DFT results

a Si dangling bond (backed by three C) with N in place of the Si near the interface of SiO2 on the polar faces of 4H-SiC (model 3), 0.7 Å into the 4H-SiC from interface 1, the Si face, (0001), of 4H-SiC against SiO2 by TASK (remark: one site in one model; the same calculation in HSE06 missed its lab check) -> ε(+1/0) − E<sub>VBM</sub>, 4H-SiC 0.50 eV, ε(0/-1) − E<sub>VBM</sub>, 4H-SiC 2.65 eV